Calculated properties

According to r2SCAN, Cr₄FeNiS₈ [F4̄3m] has a σ_abs/V for a small spherical nanoparticle in water at λ = 400–700 nm of 11 μm²/μm³ and a σ_abs/V for a small spherical nanoparticle in water at λ = 700–1350 nm of 5.8 μm²/μm³.

At the r2SCAN level, Sc₃BiNa₄S₈ [R3̄m] shows a mh* (ab plane) of 1.0 m0 and a mh* along c of 8.8 m0.

According to r2SCAN, NaCO₂Cl [C2/m] has an average volume per atom of 18.4 Å³ per atom.

At the r2SCAN level, Ni₂ScSb₂ [P4/nmm] shows a Sc 3d projected DOS at the Fermi level (states/eV per Sc atom) of 0.55, a Ni 3d projected DOS at the Fermi level (states/eV per Ni atom) of 0.50, a Sb 5s projected DOS at the Fermi level (states/eV per Sb atom) of 0.050 and a Sb 5p projected DOS at the Fermi level (states/eV per Sb atom) of 0.29.